Calculated properties

Q: What does GGA-PBEsol give for a 2H-copper indium oxide(11-20) slab (6.6 Å film)?
A: The specific surface energy is 0.91 J/m2.

Q: What does PW91 give for a wurtzite magnesium telluride(10-10) slab (12.0 Å film)?
A: The ionisation energy is 5.87 eV.

Task: estimate the DFT-LDA result for a VGe2Sb(11-20) slab (R3m) (3.6 Å film).
Answer: calculated minimum direct band gap 0.400 eV

Q: What does PET-MAD-S 1.6+D3(BJ) (machine-learned potential) give for In3PAsSb (P3m1)?
A: The bulk elastic modulus is 55 GPa.

Q: What does PET-OMat-S (machine-learned potential) give for a V_Si⁰ center (site 3 of 5) in ordered Sn0.125Si0.875 (Cmm2) (24-atom cell, Sn-rich)?
A: The ΔE_f is 3.52 eV.

Task: estimate the GGA-PBE result for Tl6Sb5Bi (P-4m2).
Answer: DOS within ~0.4 eV of E_F 0.206 states/eV per atom

Task: estimate the GGA-PBEsol result for a neutral Se-on-Ge antisite (site 1 of 2) in a sheet of GeAsSe (24-atom cell) (remark: doubtful).
Answer: ionisation energy 5.05 eV

Task: estimate the GGA-PBE result for an ordered W0.6Mo0.4(010) slab (Fmmm) (6.7 Å film).
Answer: DOS within ~0.2 eV of E_F 0.985 states/eV per atom

Q: What does GGA-PBE give for a Ga_Ni center (site 3 of 3) in Rb4Pd3Ni3S8 (C2) (1 in 6) (remark: doubtful)?
A: The total spin magnetic moment of the cell is 0.038 μ_B and the highest spin moment of any atom is 0.151 μ_B.

Q: What does GFN1-xTB (tight binding) give for ordered AlP0.5As0.25Sb0.25 (Pmm2)?
A: The shear modulus (VRH average) is 28.23 GPa, the E_Hill is 74.53 GPa, the max. Γ phonon freq. (computed cell) is 409.2 cm-1, the Voigt-Reuss-Hill Poisson ratio ν_VRH is 0.320, the calculated Vickers hardness (empirical relation) is 4.263 GPa and the polycrystalline longitudinal elastic wave velocity v_l is 5.580 km/s.

Q: What does GGA-PBE give for a zircon-type calcium chromate(110) slab (5.2 Å film) (remark: doubtful)?
A: The average nearest-neighbor distance ⟨d_NN⟩ is 1.764 Å, the separation of the film's two opposite outermost atomic planes is 4.589 Å and the shortest interatomic distance is 1.633 Å.

Q: What does r²SCAN+rVV10 give for a Fe2CoNi(010) slab (Cm) (5.0 Å film)?
A: The total magnetic moment per atom is 2.18 μB/atom.

Q: What does GGA-PBEsol give for an In_Mg center in B4 magnesium oxide (1 in 18)?
A: The lattice parameter a is 3.311 Å, the lattice parameter c is 5.124 Å, the average distance from the dopant site to its 4 nearest neighbors is 2.137 Å and the relative change in volume per atom is 2.830 %.

Q: What does GGA-PBE give for a Zr3CN2(010) slab (Immm) (4.6 Å film)?
A: The DOS within ~0.2 eV of E_F is 0.480 states/eV per atom.

Task: estimate the r²SCAN+rVV10 result for an ultrathin sheet of Y2GeI2 (R-3m) (2 layers).
Answer: EA 4.33 eV

Q: What does GGA-PBE give for an ordered Hf0.5Zr0.5O2(100) slab (P2_1) (5.1 Å film)?
A: The EA is 3.87 eV.

Task: estimate the GGA-PBE result for the (11-20) surface of CdHgSe2 (P3m1) (8.7 Å film).
Answer: EA 4.46 eV

Task: estimate the GGA-PBEsol result for a neutral H interstitial in HfZrGe2O8 (I-4) (24-atom cell).
Answer: calculated widest gap in the density of states around E_F 3.590 eV and calculated electronic gap between occupied and empty levels 0.000 eV

Q: What does r²SCAN give for TiMo3N4 (P-6m2) (remark: doubtful: it includes the strain energy of another functional's geometry)?
A: The ΔE_f is -0.80 eV/atom.

Q: What does GFN1-xTB (tight binding) give for Ge3Si2C (P3m1)?
A: The DOS within ~0.4 eV of E_F is 0.095 states/eV per atom.

Q: What does PBE+D3(BJ) give for an ultrathin sheet of orthorhombic silicon phosphide (Cmc2_1) (1 layer)?
A: The cleaving energy is 0.36 J/m2.

Q: What does DFT-LDA give for a Ga_Al center (site 2 of 2) in ordered In0.6Al0.4P0.2As0.8 (Cm) (1 in 6) (remark: doubtful: it includes the strain energy of another functional's geometry)?
A: The energy of substitution is 0.37 eV.

Q: What does GGA-PBE give for a Pb2Si(010) slab (Imm2) (6.9 Å film) (remark: doubtful: the cells may differ in a second way, such as a distortion that only some of them made, so their differences needn't come from the stated change)?
A: The DOS within ~0.2 eV of E_F is 0.390 states/eV per atom.

In the lab, HfGeO4 (I41/a) shows a = 4.849 Å (scheelite, X-ray diffraction).
Task: estimate the GGA-PBEsol result for scheelite-type hafnium germanate.
Answer: lattice parameter a 4.867 Å, lattice parameter c 10.48 Å, density 8.432 g/cm^3, average nearest-neighbor distance ⟨d_NN⟩ 1.849 Å and shortest interatomic distance 1.793 Å